Simulation summary

* Cd₂SeTe (space group Pmc2₁): Stillinger-Weber (force field) mean atomic volume 31 Å³/atom
* SnLi₂I₆ (space group R3̄): DFT (LDA) hole effective mass (harmonic mean over directions) 0.406 m_0, arithmetic mean of the Voigt and Reuss shear moduli 11.14 GPa, Hill Young's modulus EH 28.38 GPa, C11 41.93 GPa, C12 13.02 GPa
* Sr2GeO4 (space group P21/m), at 4 GPa: DFT-r2SCAN calculated electronic band gap 4.7 eV
* BaIn2PbCl6 (space group R3): DFT-PBEsol hole effective mass (harmonic mean over directions) 2.890 m_0, arithmetic mean of the Voigt and Reuss shear moduli 3.41 GPa, Hill Young's modulus EH 9.49 GPa, C11 28.10 GPa, C12 21.70 GPa
* Hg₃SSeTe (space group Cm): DFT-PBEsol wavenumber of the lowest-lying optical phonon at the Brillouin zone centre (negative if imaginary) 20.24 cm-1
* CuNi₂Ru (space group P6̄m2), -1.5% uniaxial strain along [1-100]: r2SCAN+rVV10 mean atomic volume 11 Å³/atom
* Ca2Ag3Au (space group R-3m), on the lattice of Ca2Pd3Au: DFT-PBEsol wavenumber of the lowest-lying optical phonon at the Brillouin zone centre (negative if imaginary) 67.06 cm-1
* Zn₂HgMgTe₄ (space group P3m1): DFT-PBEsol (remark: without LO-TO splitting) highest Γ-point phonon frequency 272 cm-1
* Rh₃Zn (space group I4/mmm): DFT (LDA) density of states within about 0.2 eV of the Fermi energy 0.695 states/eV per atom, mean carrier speed at the Fermi energy 3.534 10⁵ m/s
* InTl₂ScCl₆ (space group R3), -1.5% uniaxial strain along [1-100]: DFT-HSE06 calculated electronic band gap 3.6 eV
* InSc₂Y₃N₆ (space group Cmmm): DFT-PBEsol (remark: without LO-TO splitting) highest Γ-point phonon frequency 544 cm-1
* CdSnSe₂ (space group P4̄m2): DFT-HSE06 calculated density 4.867 g/cm^3, average nearest-neighbor distance ⟨dNN⟩ 2.760 Å, unit cell dimension a 4.432 Å, length of lattice vector c 13.52 Å, ⟨d⟩ from the Sn site to its 4 NNs 2.903 Å
* TlSeO₃F (space group P2₁/m): r2SCAN+D3(BJ) mean high-frequency relative permittivity 3.770, zero-frequency electronic refractive index (directional average) 1.942
* trirutile zinc tantalate, +3% uniaxial strain along [001], other dimensions held: DFT-r2SCAN εs 52 [experiment: unstrained ZnTa2O6 (Pbcn): static permittivity 38 (ceramic, at microwave frequency)]
* Ta₄SrBaO₁₂ (space group P2/m): MACE-MPA-0 (machine-learned potential) elastic Debye temperature θD 399.1 K
* SnMg₂GeO₆ (space group C2/m): DFT-PBEsol εs 19